Simulation summary

We ran PBE0-D3(BJ) on the gas-phase reaction TaCl4(NHiPr) → TaHCl4 + HN=CMe2 (remark: not checked against measurements; the saddle lies below the separated products) and found that its enthalpy of activation at 298 K (one step) is 153.8 kJ/mol and its activation entropy ΔS‡ at T = 298 K and p = 1 bar for a single step is -11 J/(mol K).
We ran r2SCAN-D4//PBE0-D3(BJ) on the gas-phase reaction Lu(OEt)3 → LuH(OEt)2 + MeCHO (remark: not checked against measurements; the saddle lies below the separated products) and found that its enthalpy of activation at 298 K (one step) is 125.8 kJ/mol.
We ran CCSD(T)//PBE0-D3(BJ) on the gas-phase reaction SiMe2Cl2 + HF → SiMeFCl2 + CH4 (remark: not checked against measurements; the barrier from the reactants' complex may be much higher) and found that its enthalpy of activation, ΔH‡, at T = 298 K for a single step, with separated reactants as the zero of enthalpy is 165.5 kJ/mol.
When the gas-phase reaction BiH2(CF3) → BiH + CHF3 is calculated with r2SCAN-D4//PBE0-D3(BJ) (remark: not checked against measurements; the products need a change of spin), the enthalpy of activation at 298 K (one step) is 156.8 kJ/mol.
We ran ωB97M(2)//PBE0-D3(BJ) on the gas-phase reaction Zn(iPr)Cl → ZnHCl + propene (remark: not checked against measurements) and found that its enthalpy of activation at 298 K (one step) is 219.6 kJ/mol.
We ran ωB97M(2)//PBE0-D3(BJ) on the gas-phase reaction SiMe2(NMe2)2 + H2O → SiMe2(NMe2)(OH) + HNMe2 (remark: not checked against measurements; the barrier from the reactants' complex may be much higher) and found that its enthalpy of activation, ΔH‡, at T = 298 K for a single step, with separated reactants as the zero of enthalpy is 84.4 kJ/mol.
When the gas-phase reaction In(OEt) → InH + MeCHO is calculated with ωB97M(2)//ωB97M-V (remark: not checked against measurements; the saddle lies below the separated products), the enthalpy of activation at 298 K (one step) is 134.2 kJ/mol.
When the gas-phase reaction Al(CH3CH(CH2)CH3)2(CH3) → AlH(CH3CH(CH2)CH3)(CH3) + CH3C(CH2)CH3 is calculated with ωB97M(2)//PBE0-D3(BJ) (remark: the same calculation in ωB97M-V missed its lab check on main-group barriers), the activation enthalpy at 298 K (one step) is 108.7 kJ/mol.
When the gas-phase reaction Mg(OMe)2 + H2O → Mg(OH)(OMe) + MeOH is calculated with ωB97M-V//PBE0-D3(BJ) (remark: not checked against measurements; the saddle lies below the separated products; the reactants first form a complex; the barrier from the reactants' complex may be much higher), the enthalpy of activation, ΔH‡, at T = 298 K for a single step, with separated reactants as the zero of enthalpy is -79.5 kJ/mol, the activation Gibbs energy ΔG‡ at 298 K and 1 bar for a single step, with separated reactants as the zero of energy is -40 kJ/mol, the activation Gibbs energy ΔG‡ at 500 K and 1 bar for a single step, with separated reactants as the zero of energy is -13 kJ/mol and the activation Gibbs energy ΔG‡ at 700 K and 1 bar for a single step, with separated reactants as the zero of energy is 13 kJ/mol.
We ran ωB97M(2)//ωB97M-V on the gas-phase reaction Ti(nPr)4 → TiH(nPr)3 + propene (remark: not checked against measurements; the saddle lies below the separated products) and found that its enthalpy of activation at 298 K (one step) is 109.1 kJ/mol.
We ran CCSD(T)//PBE0-D3(BJ) on the gas-phase reaction AlH2(OiPr) → AlH2(OH) + propene (remark: not checked against measurements) and found that its enthalpy of activation at 298 K (one step) is 265.1 kJ/mol.
When the gas-phase reaction Sn(iPr)(NMe2)3 + HF → Sn(iPr)F(NMe2)2 + HNMe2 is calculated with PBE0-D3(BJ) (remark: not checked against measurements; the reactants first form a complex; the barrier from the reactants' complex may be much higher), the enthalpy of activation, ΔH‡, at T = 298 K for a single step, with separated reactants as the zero of enthalpy is -66.4 kJ/mol and the ΔS^‡ of the elementary step at 298 K and 1 bar, vs. separated reactants is -154 J/(mol K).
When the gas-phase reaction ZnCp2 + H2O → ZnCp(OH) + CpH is calculated with PBE0-D3(BJ) (remark: not checked against measurements; the saddle lies below the separated products; the barrier from the reactants' complex may be much higher), the enthalpy of activation, ΔH‡, at T = 298 K for a single step, with separated reactants as the zero of enthalpy is 10.6 kJ/mol and the ΔS^‡ of the elementary step at 298 K and 1 bar, vs. separated reactants is -166 J/(mol K).
When the gas-phase reaction Al(N(CH3)2)2(acac) → Al(CH3C(O)CHC(CH2)O)(N(CH3)2) + HN(CH3)2 (acac: acetylacetonate) is calculated with RPBE//PBE0-D3(BJ) (remark: the same calculation in ωB97M-V missed its lab check on main-group barriers; the saddle lies below the separated products), the activation enthalpy at 298 K (one step) is 126.7 kJ/mol.
We ran rev-vdW-DF2//PBE0-D3(BJ) on the gas-phase reaction Al(CH3CH(CH3)O)(C2H5)2 → Al(C2H5)2(CH3) + CH3CHO (remark: the same calculation in ωB97M-V missed its lab check on main-group barriers; the saddle lies below the separated products) and found that its activation enthalpy at 298 K (one step) is 138.9 kJ/mol.
When the gas-phase reaction SiI3OH → SiI2O + HI is calculated with CCSD(T)//PBE0-D3(BJ) (remark: the same calculation in ωB97M-V missed its lab check on main-group barriers; the saddle lies below the separated products), the activation enthalpy at 298 K (one step) is 224.0 kJ/mol.